Simulation summary

Ti₃TaC₄ (Pm3̄m)
functional: DFT-HSE06
density of states N(E) averaged over approximately EF ± 0.4 eV: 0.193 states/eV per atom

Pb₈S₂Te₅Se (P2/m)
functional: DFT-HSE06
computed bandgap energy: 0.90 eV

Rh₇ScCa₂P₃ (I4̄m2), neutral missing Rh atom (VRh) (site 2 of 4), supercell of 26 atoms
functional: vdW-DF2
density of states N(E) averaged over approximately EF ± 0.4 eV: 0.602 states/eV per atom

Au₃Pt (Pmmm)
functional: WC
density of states N(E) averaged over approximately EF ± 0.2 eV: 0.391 states/eV per atom
mean Fermi velocity ⟨vF⟩: 7.519 10⁵ m/s

Pt₂La₇Te₂ (Imm2)
functional: HISS
density of states N(E) averaged over approximately EF ± 0.4 eV: 0.769 states/eV per atom

InGaN2 (R3m), O substituting for N (next to 1 Ga and 3 In), 1 in 14
functional: DFT (LDA)
computed E_LUMO − E_HOMO: 0.000 eV

stannite Cu2HgGeTe4 (I-42m), (100) surface, 15.3 Å film
functional: DFT-r2SCAN
remark: doubtful: the gap is so narrow that the bands may be crossed or inverted
computed smallest valence-to-conduction band gap at the same k-point: 0.289 eV

AlSc₃Y₂N₆ (C2), substitutional Cd impurity at the Sc site (CdSc) (site 2 of 3), substituted fraction x = 1/9
functional: MACE-MPA-0 (machine-learned potential)
substitution energy: 4.67 eV

CdSiP2 (I-42d), Ni substituting for Cd, 1 in 10
functional: DFT-r2SCAN
substitution energy: 0.98 eV

Mg4Pt5Al (P4/mmm), (110) surface, 8.3 Å film
functional: r2SCAN+SOC
remark: doubtful: it includes the strain energy of another functional's geometry
surface energy: 1.58 J/m2

H₃Fe₂O₃Cl (R3̄m), substitutional Cu impurity at the Fe site (CuFe) (4-fold site), substituted fraction x = 1/8
functional: DFT-PBEsol
substitution energy: 0.01 eV

SnPd₂BaSb (010) (P2₁/m), t_film = 9.3 Å
functional: r2SCAN+SOC
remark: doubtful
density of states N(E) averaged over approximately EF ± 0.2 eV: 0.642 states/eV per atom

CoCa₅O₆ (C2/m), neutral Ca interstitial (Caᵢ), 36-site supercell, all Δμ = 0 relative to the elemental phases
functional: SOGGA11
remark: doubtful: it includes the strain energy of another functional's geometry
formation energy: 1.56 eV

NiCo₅Ir (100) (I4mm), t_film = 3.8 Å
functional: DFT-PBEsol
work function Φ: 4.60 eV

Ag₂Mo₅ (I4/mmm), neutral Mo antisite on the Ag site (MoAg), Ag-rich limit, 35-atom supercell
functional: r2SCAN+D3(BJ)+SOC
remark: doubtful: it includes the strain energy of another functional's geometry
formation energy: -1.15 eV

zinc metagermanate ilmenite (101̄1), t_film = 8.2 Å
functional: DFT-PBEsol
E_vac − E_VBM: 7.19 eV

Hf3AuN (R-3m)
functional: DFT-r2SCAN
density of states N(E) averaged over approximately EF ± 0.4 eV: 0.519 states/eV per atom

Hf₃CSb (Cmcm), substitutional Cl impurity at the C site (ClC), substituted fraction x = 1/6
functional: DFT-r2SCAN
a-axis length: 3.564 Å
unit-cell edge length b: 11.52 Å
c: 8.944 Å
average nearest-neighbor distance at the 6-coordinate dopant site: 2.523 Å
change in average atomic volume: 2.156 %

GaZnIr₂ (Fm3̄m), neutral Ir antisite on the Zn site (IrZn), supercell of 32 atoms
functional: DFT-r2SCAN
average outward displacement of the defect's nearest neighbors: 0.004 Å
largest host-atom relaxation distance: 0.016 Å

SnSiGe₂ (Pmc2₁), substitutional In impurity at the Sn site (InSn) (site 2 of 2), substituted fraction x = 1/8
functional: BEEF-vdW
remark: doubtful: it includes the strain energy of another functional's geometry
substitution energy: 0.33 eV

Cd5HgTe6 (P1), neutral Te vacancy (site 2 of 6), 24-atom cell, from the pure elements
functional: PBEsol+D3
remark: doubtful: it includes the strain energy of another functional's geometry
formation energy: 2.47 eV

Si₄Ge₃Sn (Cmm2), substitutional Co impurity at the Si site (CoSi) (next to 1 Ge, 2 Si and 1 Sn), substituted fraction x = 1/16
functional: DFT-r2SCAN
substitution energy: 1.57 eV

AuBaO₂ (112̄0) (R3̄m), t_film = 10.4 Å
functional: optB86b-vdW
work function Φ: 4.56 eV

CuAu-type IrNb
functional: optB88-vdW
density of states N(E) averaged over approximately EF ± 0.4 eV: 0.832 states/eV per atom

NaCsPH (112̄0) (P3m1), t_film = 10.2 Å
functional: DFT-HSE06
distance between the top and bottom atomic planes of the slab: 8.378 Å
minimum nearest-neighbour distance: 1.438 Å

NiHfAs2, (100) film, about 10 Å thick (on the ordered crystal's own axes), with P for the outermost As
functional: HSEsol
density of states N(E) averaged over approximately EF ± 0.2 eV: 0.426 states/eV per atom

Ca₈PN₄ (F4̄3m)
functional: vdW-DF-C09
density of states N(E) averaged over approximately EF ± 0.4 eV: 0.197 states/eV per atom

InRbPo (110) (Cmcm), t_film = 8.9 Å
functional: DFT (LDA)
CBM depth below vacuum: 3.56 eV

AlPtCa, (100) surface slab, t ≈ 7 Å, outermost Al atoms replaced with Ga
functional: DFT-HSE06
remark: doubtful
work function Φ: 3.96 eV

PtCo₃Fe₃Mn (P4mm), substitutional Ag impurity at the Mn site (AgMn), substituted fraction x = 1/4
functional: PBEsol+DMFT
remark: not the ground state
highest long-lived on-site d-electron moment in the paramagnetic (PM) phase: 3.363 μ_B
largest unscreened (instantaneous) d-shell local moment: 3.575 μ_B

Ag₃AuPt₂ (0001) (P3̄m1), t_film = 7.1 Å
functional: r2SCAN+D3(BJ)
density of states N(E) averaged over approximately EF ± 0.2 eV: 0.398 states/eV per atom

MgZnGa4O8 (C2/m), neutral Ga vacancy (4-fold site), 28-atom cell
functional: DD-RSH-CAM
remark: doubtful: the result may owe much to the strain of another method's geometry
computed maximum bandgap in the neighbourhood of the Fermi energy: 3.027 eV
computed E_LUMO − E_HOMO: 3.027 eV
observed: undoped Zn0.5Mg0.5Ga2O4 (alloy, spinel, Fd-3m): optical gap = 4.75 eV (single crystal, optical absorption)